| compound | symmetry | case | functional | result |
|---|---|---|---|---|
| Pb3SnS4 | C2/m | +1.5% biaxial strain in the (001) plane, other dimensions held | SevenNet-l3i5 (machine-learned potential) | elastic strain energy 4.578 meV atom⁻¹; mean in-plane normal stress in the tension-positive convention 1.776 GPa |
| ZrHf2SSe5 | P3m1 | -0.5% strain applied along the [11-20] axis | rVV10 | elastic strain energy 0.213 meV atom⁻¹; uniaxial stress (tension positive) -0.538 GPa |
| SrBi2S6 | P-31m | +1% strain applied along the [1-100] axis | r2SCAN+SOC | elastic strain energy 0.267 meV atom⁻¹; uniaxial stress (tension positive) 0.287 GPa |
| CdI2-type hafnium disulfide | - | (0001)-plane biaxial strain: +1.5%, cell clamped out of plane | r2SCAN+D3(BJ) | elastic strain energy 5.265 meV atom⁻¹; mean in-plane normal stress in the tension-positive convention 2.609 GPa |